Calculated properties

With WC, we obtain for triclinic GaPSe2Te2 [P1] (remark: doubtful: it relaxed to a cell whose proportions differ from the given one's by over 8%) a volume per atom of 29 Å³ per atom.
Calculations on rhombohedral Ca3Ir2Rh6Sr [R3m] with r²SCAN yield a volume per atom of 18 Å³ per atom.
With GGA-PBEsol, we obtain for monoclinic AgAl8Cu2Ni3 [Pm] a volume per atom of 14 Å³ per atom.
Calculations on RuCoGa2 [Fm-3m] with r2SCAN+rVV10 yield a volume per atom of 12 Å³ per atom.